Simulation summary

| Compound | Space group | Method | in-plane me* [m_0] | Electron DOS mass mde [m_0] | Conduction-band effective DOS at 300 K [cm^-3] | Separation between the lowest conduction band and the next one of the same spin [eV] | Energy of the opposite-spin conduction band minimum above the CBM [eV] | Hole mass [m_0] |
|---|---|---|---|---|---|---|---|---|
| Mn(CO3)(O2) | P1 | r²SCAN+U+rVV10 | 5.0 | 4.8 | 2.7e+20 | 0.22 | 2.94 | 2.4 |